First-principles data

GdCuAl4Ge2 (R-3m, rhombohedral) by PET-OMat-S (machine-learned potential) -> Voigt–Reuss–Hill shear modulus 43.27 GPa, VRH-averaged elastic modulus E 108.0 GPa, C11 139.9 GPa, C12 45.71 GPa, C13 40.21 GPa, C33 113.7 GPa